DFT results

DFT (PBEsol) run on coincidence interface of Si-terminated NiSi2(111) with O-terminated α-quartz SiO2(0001), matched at 7:4 surface cells, rotated by 19.1°, SiO2 strained by 2.4% and 2.4% (remark: not checked against measurements; an idealized interface; a lower structure may exist; the partner has distorted; the bare oxygen-rich face may have a lower form) finished: energy per unit area to cleave the NiSi2 just behind its interfacial layer = 2.81 J/m^2
scalar-relativistic PBE0 run on Y + Rh system (two neutral atoms in free space), lowest electronic state found, head-on collision, by centre-of-mass energy (remark: not checked against measurements) finished: classical turning point at 1 eV = 1.658 Å, classical turning point at 3 eV = 1.611 Å, classical turning point at 10 eV = 1.501 Å, classical turning point at 30 eV = 1.340 Å, classical turning point at 100 eV = 1.117 Å, classical turning point at 300 eV = 0.904 Å
PBEsol on r2SCAN geometries run on the I2 stacking fault on (0001) in a random hcp Ru0.833Rh0.167 alloy, without segregation (remark: the same calculation in r2SCAN missed its lab check) finished: γ_SF = 522 mJ/m²
optB88-vdW//rev-vdW-DF2 run on cyclo[CH(SiH)CHCHCHCH] adsorbed on Ni/Si-terminated NiSi(010) (axes b < a < c) (remark: the same calculation in rev-vdW-DF2 missed its lab check) finished: ΔE_f (vs. SiH4(g), CH4(g), H2(g)) = 3.71 eV
r2SCAN on r2SCAN+rVV10 geometries run on AlN(10-10) fully covered with Al-NH2 and N-H groups (one NH2 per top Al, one H per top N), surface N atom (bonded to 3 H and Al; donating an H bond to F, donating an H bond to N; 0.1 Å above the adsorbate-free surface's top heavy atom) beside the adsorbed product of the step N-H* + WF6 → N-WF5* + HF, coverage 1.08 per nm² (remark: the product may have lower forms) finished: atoms-in-molecules (AIM) charge on N in the ground state = -1.50 e, final-state Bader charge of N, including the core-hole charge = -1.43 e
r2SCAN+rVV10 run on Ti-site-substituted CaTiO3 in the perovskite structure (7 Zr per 8 f.u.), one quasi-random cell, stress-free, space group P-1 (remark: not checked against measurements) finished: effective coordination number (ECoN) of Zr = 6, maximum Zr displacement from the ideal position = 0.00 Å, mean bond distance around Ti = 1.992 Å, d_min of Ti bonds = 1.987 Å, effective coordination number (ECoN) of Ti = 6, maximum Ti displacement from the ideal position = 0.00 Å
HISS run on germanium, substitutional Hg impurity, net spin 1 μB at charge -1 and 0 μB at charge -2 (remark: such values missed their lab check) finished: vertical emission energy for radiative electron capture at charge state -1 = 0.57 eV, vertical optical transition energy for electron ionization at q = -2 = 0.73 eV, vertical transition energy for radiative hole capture, initial charge state -2 = 0.34 eV, vertical optical ionization energy, hole to the valence band, initial charge state -1 = 0.50 eV
LAK on r2SCAN geometries run on a-In-Zn-O (cation ratio In:Zn = 1:5), Zn atom (neighbours O at 1.92, 1.93, 1.96 and 1.97 Å; nearest metal Zn at 2.79 Å; 3.03 Å from the defect) at interstitial H (charge 0; as H on metal; nearest metals Zn at 1.7 Å, Zn at 1.8 Å, Zn at 2.1 Å, Zn at 3.0 Å and Zn at 3.1 Å) (remark: a learned potential made the glass; the structure isn't a minimum in HSE06; the isotropic part lacks core polarization; this form is never the stable one in HSE06) finished: ⁶⁷Zn Fermi contact coupling constant = -9.8 MHz, principal value of A(⁶⁷Zn) with the smallest magnitude = -6.9 MHz, intermediate-magnitude ⁶⁷Zn A-tensor principal component = -10.7 MHz, largest-magnitude principal value of the ⁶⁷Zn hyperfine tensor = -11.7 MHz